Calculated properties

| compound | space group | case | functional | remark | result |
|---|---|---|---|---|---|
| H3 Li1 O2 | C2/m | (001)-plane biaxial strain: -1.5% | r2SCAN+D3(BJ) | - | electron band mass 0.55 m_e |
| As1 Mg1 Rb1 | P4/nmm | - | GGA-PBEsol | - | lowest optical phonon frequency at Γ (imaginary shown as negative) 70.60 cm-1 |
| Cd2 Mg2 Sr1 | I4/mmm | - | HSE | - | electronic density of states near the Fermi level (within about 0.2 eV) 0.520 states/eV per atom; elastic modulus C11 26.61 GPa; elastic modulus C12 38.98 GPa; elastic modulus C13 28.32 GPa; elastic modulus C33 54.54 GPa; elastic modulus C44 23.18 GPa |
| B2 CuZr | - | - | GGA-PBEsol | - | electronic density of states near the Fermi level (within about 0.2 eV) 1.361 states/eV per atom; mean magnitude of the group velocity on the Fermi surface 2.986 10⁵ m/s; energy relative to the Cm phase 31.59 meV/atom |
| Co6 Ni1 Pt1 | Pmm2 | - | SCAN | doubtful: it includes the strain energy of another functional's geometry | ΔHf -0.07 eV/atom |
| Pd7Sn3 | C2/m | - | GGA-PBEsol | - | ΔHf -0.53 eV/atom |
| NaPbCoH6 | Cm | - | optB86b-vdW | doubtful | hole eff. mass (directional harmonic avg.) 1.592 m_e |
| Mo6Al7 | R-3m | - | EAM (force field) | doubtful: it relaxed to a cell whose proportions differ from the given one's by over 8% | lowest optical phonon frequency at Γ (imaginary shown as negative) 87.38 cm-1 |